DFT results

AuInSn (space group Cm) (+1% biaxial strain in the (001) plane) was studied in DFT-LDA, where its density of states within about 0.2 eV of the Fermi level equals 0.328 states/eV per atom, its energy relative to the unstrained cell equals 1.147 meV/atom and its mean in-plane stress, positive in tension equals 0.940 GPa. ThRu₂Ge₂ (space group I4/mmm, tetragonal) (-0.8% uniaxial strain parallel to [110]) was studied in DFT (PBEsol), where its density of states within about 0.2 eV of the Fermi level equals 0.500 states/eV per atom, its energy relative to the unstrained cell equals 0.951 meV/atom and its uniaxial stress, positive in tension equals -2.066 GPa.